Calculated properties

formula	symmetry	theory	result
YCoTeO6	P-31c	r2SCAN+U	ab-plane effective electron mass 5.1 m_0; m_e* along c 9.0 m_0
Mg₂CuRb₃Br₉	C2/m	r2SCAN+rVV10	effective electron mass in the b direction 0.92 m_0; m_e* along c 1.7 m_0; electron effective mass along the a axis 22 m_0
CsSO3F	P21/c	r2SCAN meta-GGA	conduction-band effective mass at 5° from [101] 0.50 m_0; effective electron mass in the b direction 0.54 m_0; conduction-band effective mass at 6° from [101̄] 0.56 m_0
CrCa₂NaCl₈	P2/m	r2SCAN+U+rVV10	electron effective mass at 3° from c* 7.8 m_0
PdP₂O₇	P2₁/c	r2SCAN meta-GGA	m_e* along c 0.51 m_0; effective electron mass in the b direction 0.71 m_0
delafossite AgAlO2	R-3m	r2SCAN meta-GGA	ab-plane effective electron mass 1.1 m_0; m_e* along c 0.27 m_0
IrGaYO₆	P3̄1c	r2SCAN meta-GGA	ab-plane effective electron mass 1.6 m_0; m_e* along c 5.1 m_0
lithium cobalt arsenate (LiCoAsO₄)	P2₁/m	r2SCAN+U	conduction-band effective mass at 12° from [101] 0.40 m_0; effective electron mass m*_e (⊥ to that direction) 0.50 m_0
monoclinic potassium chlorate(V)	P2₁/m	r2SCAN meta-GGA	m_e* (7° from a*) 1.6 m_0; effective electron mass in the b direction 2.0 m_0; effective electron mass at 7° to the c direction 4.0 m_0
InTlCs₂I₄	P2/m	r2SCAN+rVV10	effective electron mass in the b direction 0.37 m_0; electron effective mass along the a axis 0.38 m_0; out-of-plane (⊥ ab) electron effective mass m* 1.1 m_0
Ga₄MnZnS₈	P4̄	r2SCAN meta-GGA	ab-plane effective electron mass 0.64 m_0; m_e* along c 0.86 m_0
Hg₇P₆Br₄	P2₁/c	r2SCAN meta-GGA	m_e* along c 0.21 m_0; effective electron mass in the b direction 1.3 m_0; effective mass of electrons normal to the (100) plane 2.5 m_0
KHf₂As₃O₁₂	R3̄c	r2SCAN meta-GGA	ab-plane effective electron mass 0.53 m_0; m_e* along c 0.62 m_0
C₃H₃NOS₂	P2₁/c	r2SCAN+rVV10	conduction-band effective mass at 18° from [101̄] 2.4 m_0; conduction-band effective mass at 7° from [101] 4.1 m_0; effective electron mass in the b direction 7.2 m_0
AlGaCa₂O₅	Cmc2₁	r2SCAN meta-GGA	electron effective mass along the a axis 0.33 m_0; effective electron mass in the b direction 0.43 m_0; m_e* along c 0.46 m_0
POF	P2₁	r2SCAN+rVV10	effective electron mass in the b direction 0.78 m_0; effective electron mass at 6° to the c direction 2.4 m_0; m_e* (6° from a*) 12 m_0
TiKRbCl₆	P312	r2SCAN+rVV10	ab-plane effective electron mass 34 m_0; m_e* along c 8.0 m_0
Zr15VO32	P1	r2SCAN+U	electron effective mass along the a axis 13 m_0
C₄H₆F₄O₂	P2₁/c	r2SCAN+rVV10	electron effective mass at 19° from c* 0.73 m_0; effective electron mass in the b direction 0.81 m_0; electron mass 19° off the a-axis 2.7 m_0
CuCr₂O₇·2H₂O	P2₁/c	r2SCAN+rVV10	effective electron mass in the b direction 7.7 m_0; electron mass 6° off the a-axis 43 m_0
PtOsZr₂Sb₂	I4̄2d	r2SCAN meta-GGA	ab-plane effective electron mass 1.1 m_0; m_e* along c 2.0 m_0
LiCoN	Pnma	r2SCAN meta-GGA	effective electron mass in the b direction 0.62 m_0; electron effective mass along the a axis 2.0 m_0; m_e* along c 2.1 m_0
U₂PtS₄	Fdd2	r2SCAN meta-GGA	effective electron mass in the b direction 2.6 m_0; m_e* along c 3.7 m_0; electron effective mass along the a axis 4.5 m_0
rubidium diuranate (Rb₂U₂O₇)	P2₁/c	r2SCAN meta-GGA	effective electron mass in the b direction 4.3 m_0; m_e* along c 5.0 m_0